DFT results

Formula, Case, Functional, Remark, Result
zircon-type ZrSiO4, "pair made of interstitial hydrogen and a fluorine-for-oxygen substitution, charge -1, spin 1/2, about C1 symmetry, nucleus: O with 1 Si at 1.65 Å and 2 Zr at 2.17 to 2.25 Å, 4.49 Å from the atom with the most spin", DD-PBE0 on HSE06 geometries, -, ¹⁷O A_iso -6.01 MHz; ¹⁷O anisotropic hfi parameter (A∥ − a)/2 -0.35 MHz; Voronoi atomic spin population ρ 0.002 electrons
the reaction SiI2N(C(CH3)(NCH(CH3)2))(CH(CH3)2)* → SiIN(C(CH3)(NCH(CH3)2))(CH(CH3)2)* + I* on Ni/Si-terminated NiSi(010) (axes b < a < c), -, r2SCAN+rVV10//rev-vdW-DF2, the same calculation in rev-vdW-DF2 missed its lab check, activation barrier relative to the adsorbed reactant 0.11 eV